First-principles data

Compound & Space group & System & Functional & Result & experiment \\
\hline
TaNbC2 & P4/mmm & - & DFT (PBEsol) & elastic constant C13 151.1 GPa; elastic constant C33 704.5 GPa; elastic constant C44 170.7 GPa; Poisson's ratio (Hill average) 0.241; longitudinal speed of sound in a polycrystal 7.375 km/s; transverse speed of sound in a polycrystal 4.310 km/s & - \\
cubic indium(III) nitride & - & - & DFT (PBEsol) & shear modulus (Hill average) 52.70 GPa; Young's modulus (Hill average) 139.9 GPa; elastic constant C11 172.0 GPa; elastic constant C12 115.9 GPa; elastic constant C44 80.29 GPa; Poisson's ratio (Hill average) 0.327 & - \\
α-zirconium & - & under biaxial strain of +2% in the (0001) plane & DFT (PBE) & density of states within about 0.2 eV of the Fermi level 0.999 states/eV per atom; mean Fermi velocity 2.907 10⁵ m/s; Drude plasma energy (mean over directions) 3.946 eV; Drude plasma energy (in the basal plane) 3.912 eV; Drude plasma energy (along c) 4.014 eV; resistivity times mean free path, ρλ (mean over directions) 14.23 10⁻¹⁶ Ω m² & - \\
AlPO4 & I-4 & - & DFT (PBEsol) & lattice constant a 5.051 Å; lattice constant c 7.417 Å; density 2.140 g/cm³; mean distance to the nearest neighbour 1.568 Å; shortest distance from O to its first shell of neighbours 1.533 Å; longest distance from O to its first shell of neighbours 1.533 Å & AlPO4 (berlinite (α-quartz type), P3121): density = 2.618 g/cm³ (298 K, X-ray diffraction) \\
hexagonal TaMoC₂ & P6̄m2 & - & DFT (r2SCAN) & volume 10.9 Å³/atom & - \\
antifluorite disodium selenide & - & under biaxial strain of +2% in the (110) plane & HSE06@PBE & calculated band gap 2.78 eV & - \\
PtIn2 & Fm-3m & - & DFT (r2SCAN) & electron-phonon coupling constant λ 0.330; electrons' mean free path at 300 K 17.69 nm & - \\
trigonal InGaSbP₃ & P3m1 & same cell size and shape as InGaAlP₃ & DFT (LDA) & density of states within about 0.2 eV of the Fermi level 0.521 states/eV per atom & - \\